When the (101) surface of FeIr3Ga2 (P4/mmm) (11.4 Å film) is calculated with HSE06, the calculated band gap is 0.0 eV. When Ti8Si2C3N3 (P-3m1) is calculated with SCAN (remark: doubtful: it includes the strain energy of another functional's geometry), the energy of formation is -1.3 eV per atom. We ran r2SCAN on Sr substituting for La in CaLa2Cu3 (P4/mmm) (1 in 8) and found that its density of states within about 0.4 eV of the Fermi level is 0.745 states/eV per atom. We ran MACE-MPA-0 (machine-learned potential) on InAu2Y (P6_3/mmc) and found that its lowest optical phonon at the zone centre (negative if imaginary) is 37.77 cm⁻¹. We ran r2SCAN on a neutral rhodium-site vacancy (V_Rh) in Al3RhNb2 (P6_3/mmc) (supercell size: 36 atoms, reference: pure elements) and found that its defect formation energy is 3.3 eV. We ran HSE06 on hafnium incorporated on the niobium sublattice (Hf_Nb) in VNbSb4 (Cm) (sublattice concentration 1/6) and found that its density of states within about 0.4 eV of the Fermi level is 0.219 states/eV per atom. When copper incorporated on the tin sublattice (Cu_Sn) in Nb2ZrSnS8 (P3m1) (sublattice concentration 1/4) is calculated with rev-vdW-DF2, the density of states within about 0.4 eV of the Fermi level is 0.437 states/eV per atom. When the (10-10) surface of LaScNi2Sn2 (P-3m1) (11.5 Å film) is calculated with r²SCAN+SOC, the work function is 4.6 eV. When a sheet of WMoS3Se (Pmc21) (2 layers) is calculated with HSE06+D3, the calculated smallest direct gap is 1.910 eV. When carbon incorporated on the nitrogen sublattice (C_N) (site 3 of 5) in Ga5InN5Sb (P3m1) (sublattice concentration 1/15) is calculated with HSE06, the substitution energy is 2.8 eV. We ran LDA on the (110) surface of Mo3Cr4 (I4/mmm) (4.2 Å film) (remark: doubtful: it includes the strain energy of another functional's geometry) and found that its surface energy is 3.2 J/m². We ran r2SCAN on the (10-10) surface of Ti3In3Al2 (P-62m) (12.8 Å film) and found that its work function is 3.9 eV.